Computed values

compound & case & theory & remark & stable charge state across the SnO band gap [e] \\
\hline
interstitial H near the interface of amorphous Al2O3 on SnO(001) & 5.3 Å into SnO from interface 2, bonded to 1 O in charge state +1 and to 2 Sn in charge state -1 & r²SCAN+rVV10 & one site in one model; shallow levels aren't counted & 1 \\